crystal	space group	system	theory	remark	result
single Ge atom inserted into an organosilicate glass network (SiCOH) with a 2:3 ratio of methyl groups to Si atoms	-	charge state 0, averaged over the lowest-energy site in each cell	HSE06 on r2SCAN geometries	not checked against measurements; the glass is a bond-switching model	dissolution energy with respect to a free Ge atom -1.74 eV
a-InGaZnO (In:Ga:Zn = 10:1:1)	-	In atom (bonded to 6 O at 2.10 to 2.26 Å) (the lower in coupling of 2 such), quenched sample no. 1, free of defects	HSE06 on r2SCAN geometries	such values missed their lab check, which had only other elements; a learned potential made the glass; the sign means little, as η is near 1	¹¹⁵In nuclear quadrupole coupling constant (C_Q) 186 MHz
gas-phase reaction TiCp2(OH)2 → TiCp2(OH) + OH	-	-	a collision-limit estimate on CCSD(T)//PBE0-D3(BJ)	not checked against measurements	common logarithm of an upper bound on the high-pressure-limit rate constant in s⁻¹ at 200 °C -18.3; common logarithm of an upper bound on the high-pressure-limit rate constant in s⁻¹ at 300 °C -11.8; common logarithm of an upper bound on the high-pressure-limit rate constant in s⁻¹ at 400 °C -7.3
zinc-blende GaAs	F-43m	B on As's site	r²SCAN	-	shortest B–Ga bond length, q = -2 2.09 Å; B dopant offset from the lattice site at q = -2 0.04 Å